DFT results

When Rb2La2CeS6 (space group C2/m) is calculated with r2SCAN+rVV10, the E_above_hull is 54 meV per atom, the cohesive energy per atom is 5.11 eV/atom and the mass per unit volume is 3.67 g/cm³. When ScNiRhIr (space group Pmmm) is calculated with DFT-r2SCAN, the lightness (L*) is 81, the a* coordinate in CIELAB color space is -2, the CIE 1976 b* coordinate is 0.00 and the C*ab is 2.